Calculated properties

1. Ba4Zn2Sb3P (Cm): HSE06 density 5.216 g/cm^3, mean nearest-neighbor separation 2.929 Å, lattice parameter a 15.46 Å, b lattice parameter 6.863 Å, cell length c 7.165 Å, β (conventional cell) 115.7 deg
2. YNbO4 (I4_1/amd): HSE06 density 4.694 g/cm^3, mean nearest-neighbor separation 1.907 Å, lattice parameter a 7.233 Å, cell length c 6.649 Å, shortest Nb nearest-neighbor distance 1.832 Å [observed: YNbO4 (β-fergusonite, C2/c): density = 5.57 g/cm³ (calculated from cell)]
3. TiIrCoIn (F-43m): r2SCAN density 11.38 g/cm^3, mean nearest-neighbor separation 2.697 Å, lattice parameter a 6.228 Å, average distance from the Ti site to its 8 nearest neighbors 2.697 Å
4. NbHfC (P3m1): r2SCAN density 10.41 g/cm^3, mean nearest-neighbor separation 2.231 Å, lattice parameter a 3.190 Å, cell length c 5.128 Å, average distance from the Hf site to its 3 nearest neighbors 2.276 Å
5. TaTiSi2P2 (P4mm): PBEsol density 6.598 g/cm^3, mean nearest-neighbor separation 2.503 Å, lattice parameter a 3.376 Å, cell length c 7.661 Å, average distance from the Ti site to its 9 nearest neighbors 2.594 Å
6. Hf2CdC (R-3m): r2SCAN density 11.45 g/cm^3, mean nearest-neighbor separation 2.482 Å, lattice parameter a 3.281 Å, cell length c 22.46 Å, average distance from the Cd site to its 12 nearest neighbors 3.212 Å
7. VGe (P2_13): PBEsol density 7.350 g/cm^3, mean nearest-neighbor separation 2.438 Å, lattice parameter a 4.816 Å, average distance from the V site to its 13 nearest neighbors 2.755 Å
8. Zr2InZn6 (P6/mmm): r2SCAN density 7.354 g/cm^3, mean nearest-neighbor separation 2.634 Å, lattice parameter a 7.538 Å, cell length c 3.164 Å, average distance from the In site to its 14 nearest neighbors 3.014 Å
9. PbB2SnO6 (R-3): r2SCAN density 6.076 g/cm^3, mean nearest-neighbor separation 1.564 Å, lattice parameter a 4.980 Å, cell length c 16.93 Å, average distance from the Sn site to its 6 nearest neighbors 2.055 Å
10. Pb2CGe (R3m): r2SCAN density 8.259 g/cm^3, mean nearest-neighbor separation 2.450 Å, lattice parameter a 4.101 Å, cell length c 41.32 Å, first-shell ⟨d⟩ at the Pb site 2.498 Å
11. AgCu5 (P-62m): r2SCAN density 9.438 g/cm^3, mean nearest-neighbor separation 2.560 Å, lattice parameter a 4.522 Å, cell length c 4.228 Å, average distance from the Cu site to its 12 nearest neighbors 2.600 Å
12. Cs4Cu4TeSe3 (Cm): HSE06 density 4.041 g/cm^3, mean nearest-neighbor separation 2.768 Å, lattice parameter a 11.24 Å, b lattice parameter 10.63 Å, cell length c 8.401 Å, β (conventional cell) 109.5 deg
13. Sr3GaPO3 (P6_3/mmc): r2SCAN density 3.866 g/cm^3, mean nearest-neighbor separation 2.225 Å, lattice parameter a 5.754 Å, cell length c 12.33 Å, average distance from the Ga site to its 3 nearest neighbors 1.746 Å
14. SrCu2 (P6/mmm): PBEsol density 5.594 g/cm^3, mean nearest-neighbor separation 2.688 Å, lattice parameter a 4.216 Å, average distance from the Cu site to its 3 nearest neighbors 2.434 Å
15. YLu2Cd3 (P-3m1): r2SCAN density 8.630 g/cm^3, mean nearest-neighbor separation 3.153 Å, lattice parameter a 5.202 Å, cell length c 6.372 Å, average distance from Y to its 8 nearest neighbors 3.185 Å, average distance from Lu to its 8 nearest neighbors 3.187 Å
16. Sr2ScWS3O3 (Cm): r2SCAN density 5.085 g/cm^3, mean nearest-neighbor separation 2.210 Å, lattice parameter a 8.985 Å, b lattice parameter 7.842 Å, cell length c 6.756 Å, β (conventional cell) 131.2 deg
17. Hf3TiC2Ge2 (P3m1): r2SCAN density 10.26 g/cm^3, mean nearest-neighbor separation 2.374 Å, lattice parameter a 3.248 Å, cell length c 13.33 Å, average distance from the Hf site to its 3 nearest neighbors 2.261 Å
18. AgInSTe (I2_12_12_1): r2SCAN density 5.483 g/cm^3, mean nearest-neighbor separation 2.600 Å, lattice parameter a 6.080 Å, b lattice parameter 6.330 Å, cell length c 12.04 Å, average distance from the In site to its 4 nearest neighbors 2.649 Å
19. SrAlPd2Ga (I-4m2): r2SCAN density 6.533 g/cm^3, mean nearest-neighbor separation 2.692 Å, lattice parameter a 4.254 Å, cell length c 11.16 Å, average distance from the Al site to its 4 nearest neighbors 2.535 Å
20. CsBa2O6I (R3): PBEsol density 5.252 g/cm^3, average distance from Ba to its 6 nearest neighbors 2.693 Å
21. NaAlSnO4 (I-4): r2SCAN density 3.557 g/cm^3, mean nearest-neighbor separation 1.868 Å, lattice parameter a 5.252 Å, cell length c 7.876 Å, average distance from the Sn site to its 4 nearest neighbors 1.949 Å
22. HfMoC2 (P6_3/mmc): r2SCAN density 11.08 g/cm^3, mean nearest-neighbor separation 2.222 Å, lattice parameter a 3.125 Å, cell length c 10.58 Å, average distance from the Hf site to its 6 nearest neighbors 2.268 Å
23. TaSnS3Se (P3m1): r2SCAN+D3(BJ) density 6.072 g/cm^3, mean nearest-neighbor separation 2.552 Å, lattice parameter a 3.476 Å, cell length c 12.41 Å, average distance from the Sn site to its 6 nearest neighbors 2.574 Å
24. InGa5AlP7 (R3m): r2SCAN density 3.986 g/cm^3, mean nearest-neighbor separation 2.370 Å, lattice parameter a 3.900 Å, cell length c 67.09 Å, average distance from the P site to its 4 nearest neighbors 2.392 Å
25. MgCdZn3Te5 (R3m): HSE06 density 5.174 g/cm^3, mean nearest-neighbor separation 2.702 Å, lattice parameter a 4.439 Å, cell length c 54.78 Å, average distance from the Te site to its 4 nearest neighbors 2.727 Å
26. PtCoSi (P4/nmm): r2SCAN density 12.43 g/cm^3, mean nearest-neighbor separation 2.295 Å, lattice parameter a 3.575 Å, cell length c 5.900 Å, average distance from the Co site to its 12 nearest neighbors 2.528 Å
27. zincblende CuO, ε_[110] = -1.2%, uniaxial: r2SCAN density 5.950 g/cm^3, mean nearest-neighbor separation 1.932 Å, shortest Cu–X distance (X in the first shell) 1.932 Å, longest center-to-vertex distance in the Cu coordination polyhedron 1.932 Å, average lateral strain 0.533 % [observed: unstrained CuO (C2/c): density = 6.45 g/cm³ (298 K)]
28. HfZr3C (Pm-3m): r2SCAN density 7.842 g/cm^3, mean nearest-neighbor separation 2.499 Å, lattice parameter a 4.615 Å, average distance from the C site to its 6 nearest neighbors 2.307 Å
29. ReGa (P213): r2SCAN density 14.56 g/cm^3, mean nearest-neighbor separation 2.451 Å, lattice parameter a 4.887 Å, average distance from the Ga site to its 13 nearest neighbors 2.804 Å
30. Y3LuAg2O4 (Amm2): r2SCAN density 6.703 g/cm^3, mean nearest-neighbor separation 2.425 Å, lattice parameter a 5.493 Å, b lattice parameter 5.494 Å, cell length c 11.84 Å, average distance from Y to its 4 nearest neighbors 2.230 Å
31. Mg4Cd3O7 (I4/mmm): r2SCAN density 5.778 g/cm^3, mean nearest-neighbor separation 2.109 Å, lattice parameter a 3.172 Å, cell length c 31.22 Å, average distance from the Cd site to its 6 nearest neighbors 2.313 Å
32. Mo2RuRh3Si2 (I4mm): r2SCAN density 10.13 g/cm^3, mean nearest-neighbor separation 2.534 Å, lattice parameter a 3.946 Å, cell length c 13.85 Å, average distance from Ru to its 13 nearest neighbors 2.694 Å, average distance from Rh to its 13 nearest neighbors 2.707 Å